1. pyrite-type cobalt ditelluride: MACE-MPA-0 (machine-learned potential) (remark: doubtful: it includes the strain energy of another functional's geometry) energy relative to the Pnnm structure 12.20 meV/atom
2. InS (indium monosulfide) (P63mc): GGA-PBEsol energy relative to the Pnnm structure 254.4 meV/atom
3. FeSe2 (iron diselenide) (P63/mmc): LDA (remark: doubtful: it includes the strain energy of another functional's geometry) energy relative to the Pnnm structure 257.9 meV/atom
4. PtGe2 (platinum digermanide) (P6/mmm): PET-OMat-S (machine-learned potential) energy relative to the Pnnm structure 537.9 meV/atom